crystal, case, functional, remark, IR intensity per cell with the field normal to the surface [km/mol]
α-cristobalite SiO2(101) with 4.9 single silanols per nm², "band of the O-H stretch of hydrogen-bonded OH bonded to Hf (one mode per cell) at the reacting site after the step O-Hf(C5H5)2Cl* + H2O → O-Hf(C5H5)2(OH)* + HCl (earlier: HfCp2Cl2 binds at O-H and loses Cl as HCl), 1.6 nm² cell", PBEsol, not checked against measurements; another conformer than in r2SCAN+rVV10; the product may have lower forms, 40
"Si(100)-(2×1), with one H on each dimer atom", "band of the Hf-N stretch of N bonded to two C and Hf (mixed with the rock of CH3 bonded to C; 3 modes per cell) at the reacting site after the step Si-H* + Hf(NEtMe)4 → Si-Hf(NEtMe)3* + HNEtMe, 1.2 nm² cell", rev-vdW-DF2, not checked against measurements; the product may have lower forms, 2.5